Simulation summary

Bi$_2$CoTi$_4$ [I4/mcm, tetragonal] was studied in r2SCAN, where its nearest neighbours (Co–Co) equals 2.43 Å, its nearest neighbours (Ti–Co) equals 2.52 Å and its nearest neighbours (Ti–Bi) equals 2.93 Å.